{"compound": "AlN(10-10), with one NH2 on each top Al and one H on each top N", "system": "reaction N-H* + MgCp2 → N-Mg(C5H5)* + CpH (first ligand exchange), 0.93 nm² cell", "method": "RPBE//r2SCAN+rVV10", "remark": "r2SCAN+rVV10 missed its lab check on barriers; a higher saddle may lie on the way", "forward reaction barrier from the adsorbed state [eV]": 0.82, "E_TS relative to separated reactants [eV]": 1.54, "ΔE‡_rev (adsorbed products) [eV]": 0.27, "overall barrier height, largest energy difference between any state and a later, higher one, counting desorption [eV]": 1.54}
{"compound": "β-Si3N4(0001) slab capped with 6.0 NH2/nm² and 6.0 NH/nm²", "system": "etch step (*N)2(*NH)Si(CH3) + H2O(g) → (*N)2Si(CH3)(OH)···*NH2 (H2O adding across the Si-N back bond (to *NH)), computational cell spanning 1.50 nm² in the surface plane", "method": "rev-vdW-DF2//r2SCAN+rVV10", "remark": "not checked against measurements", "reactant adsorption energy (negative if bound) [eV]": -0.47, "energy of reaction (infinitely separated reactants to product) [eV]": 1.11}
{"compound": "adsorbate-free Pt(111)", "system": "one impact of a neutral 14.3 eV Xe atom, approach at 45° from perpendicular, extrapolated incoming path passing two first-layer Pt atoms at 0.89 and 1.11 Å, target temperature 0 K, depth increasing inward from the highest host atom", "method": "r2SCAN molecular dynamics", "remark": "one trajectory, not a mean", "projectile's kinetic energy 1.3 fs into the simulation [eV]": 14.36, "projectile's kinetic energy 16.5 fs into the simulation [eV]": 14.40, "projectile's kinetic energy 30.6 fs into the simulation [eV]": 14.42, "projectile's kinetic energy 44.8 fs into the simulation [eV]": 14.30, "projectile's kinetic energy 59 fs into the simulation [eV]": 13.84, "projectile's kinetic energy 73.7 fs into the simulation [eV]": 11.57}
{"compound": "1,3-dimethylimidazol-2-ylidene adsorbed on amorphous Si2N2O with 1.7 NH2, 3.4 OH and 3.4 NH per nm²", "system": "coverage 0.85 per nm², intact", "method": "r2SCAN+rVV10", "remark": "one small patch, and a learned potential made the glass; the surface is metastable, as it has a lower form", "closest bonding distance of adsorbate C to surface H [angstrom]": 1.64, "largest adsorption-induced change in C-N bond length [angstrom]": -0.010}
{"compound": "substitutional Nb at the Al site in an amorphous Al2O3 stack between Mo(110) electrodes with 6.2 extra O/nm²", "system": "2.1 Å from the outer electrode plane, interface 1, nearest neighbours 5 O, 8.9×10¹³ per cm²", "method": "LAK", "remark": "one site in one model; only its sign was checked against measurements", "shift in electron barrier height (positive if the EWF increases) [eV]": 0.09}
{"compound": "NH* → H* + N* on Si-terminated Mo3Si(110)", "method": "RPBE//rev-vdW-DF2", "energy barrier for the surface reaction from the adsorbed initial state [eV]": 1.43}
{"compound": "an isolated pair of neutral Ni and Lu atoms", "system": "lowest electronic state found, head-on collision, by centre-of-mass energy", "method": "scalar-relativistic MP2", "remark": "not checked against measurements; far from CCSD(T), as second order isn't enough", "distance of closest approach r_0 at E = 1 eV [angstrom]": 1.572, "distance of closest approach r_0 at E = 3 eV [angstrom]": 1.524, "distance of closest approach r_0 at E = 10 eV [angstrom]": 1.413}
{"compound": "gas-phase EI fragmentation Sc(OH) + e⁻ → [OH]⁺ + Sc + 2e⁻", "method": "B2GP-PLYP-D3(BJ)//ωB97X-D3(BJ)", "remark": "not checked against measurements", "thermochemical reaction threshold ΔE(0 K) [eV]": 17.83}
{"compound": "the gas-phase reaction BiH2(NEt2) → BiH + HNEt2", "method": "PBE0-D3(BJ)", "modulus of the imaginary harmonic frequency of the transition structure [cm^-1]": 1385, "internuclear distance of the partially broken Bi-H bond in the activated complex [angstrom]": 1.858, "internuclear distance of the partially broken Bi-N bond in the activated complex [angstrom]": 2.297, "N-H distance of the forming bond at the TS [angstrom]": 1.564}
{"compound": "the CsCl-type RuAl(110) / 7 atomic planes of N-terminated rock-salt TiN(111) / CsCl-type RuAl(110) junction", "system": "listed from the bottom up, matched at 6:10:6 surface cells, strained by up to 1.6%, each crystal's close-packed rows turned from the last one's by 19° then 19°", "method": "DFT (r2SCAN)", "remark": "an idealized interface", "interface distance d_int between TiN and the bottom RuAl [angstrom]": 1.65, "shortest Al-N contact at the bottom TiN-on-RuAl interface [angstrom]": 1.90, "shortest Al-Ti contact at the bottom TiN-on-RuAl interface [angstrom]": 2.81, "shortest Ru-N contact at the bottom TiN-on-RuAl interface [angstrom]": 1.93, "shortest Ru-Ti contact at the bottom TiN-on-RuAl interface [angstrom]": 2.68}
{"compound": "Pd5Ga3", "space_group": "#55", "system": "after r2SCAN structural relaxation, unit cell with c < a < b", "method": "r2SCAN+SOC + Boltzmann transport with a constant relaxation time", "remark": "the same calculation in r2SCAN missed its lab check on Hall coefficients for a constant mean free path; a component's sign depends on the scattering that is assumed", "ordinary R_H at 295 K (H ∥ a, low-field limit, negative if electron-like) [×10⁻¹⁰ m³/C]": 0.601, "ordinary R_H at 295 K (H ∥ b, low-field limit, negative if electron-like) [×10⁻¹⁰ m³/C]": 0.964, "R_H (ordinary, B → 0, B ∥ c, T = 295 K, negative if electron-like) [×10⁻¹⁰ m³/C]": -1.70, "orientation-averaged normal Hall coefficient at 295 K (low field, negative for n-type conduction) [×10⁻¹⁰ m³/C]": -0.045}
{"compound": "the reaction Ru(C6H6)(chd)* → Ru(cyclo[CCHCHCHCHCH])(chd)* + H* on Ru(0001) precovered with 2.5 CN per nm²", "system": "1.59 nm² cell, chd: 1,3-cyclohexadiene", "method": "harmonic transition-state theory on rev-vdW-DF2", "remark": "this method missed its lab check on clean surfaces' barriers", "log10 k_fwd (s⁻¹) at 200 °C": 6.1, "log10 k_fwd (s⁻¹) at 300 °C": 7.3, "log10 k_fwd (s⁻¹) at 400 °C": 8.1, "log10 of the reverse reaction rate per site in s⁻¹ at unit coverages and 300 °C": -17.1}
{"compound": "a 4-atom Mo cluster on Cu(111)", "system": "lowest flat-lying form", "method": "r2SCAN+rVV10", "r_min(Mo-Mo) within the cluster [angstrom]": 2.31, "shortest interatomic distance to Cu in the surface [angstrom]": 2.57, "Q_Bader of the cluster [e]": 0.89, "μ_spin(cluster), Hirshfeld [μ_B]": 0.2, "cluster–support adhesion energy, E_adh (gas-phase cluster fixed in the adsorbed geometry as reference, positive for binding) [eV]": 8.41}
{"compound": "layer of atomic H on the W(110) surface", "system": "15.8 × 10¹⁴ H atoms/cm²", "method": "RPBE on rescaled rev-vdW-DF2 geometries", "remark": "the same calculation in rev-vdW-DF2 missed its lab check on pure metals", "mean adsorption energy per H atom (H taken from gaseous ½ H2, negative if exothermic) [eV]": -0.52}
{"compound": "H/Si0.5Ge0.5(100)-(2×1) with two H per dimer (one on each atom)", "system": "band of the bend of GeH bonded to Ge and two Si (mixed with the bend of GeH bonded to three Si; 2 modes per cell) at the reacting site before the step Si-H* + MoO2Cl2 → Si-MoO2Cl* + HCl, cell covering 1.2 square nanometres", "method": "r2SCAN+rVV10", "remark": "one random arrangement of the alloy", "intensity-weighted band centre (harmonic) [cm^-1]": 565, "harmonic vibrational frequency upon H-to-D isotopic substitution [cm^-1]": 403}
{"compound": "LuRh3B2", "space_group": "#191", "system": "after r2SCAN structural relaxation", "method": "DFT (r2SCAN)", "product of bulk resistivity and electron mean free path for current along a, with constant mean free path [×10⁻¹⁶ Ω m²]": 31.3, "ρ₀λ product along c (constant mean free path approximation) [×10⁻¹⁶ Ω m²]": 5.72, "ρλ product (constant mean free path, from the direction-averaged conductivity) [×10⁻¹⁶ Ω m²]": 12.6}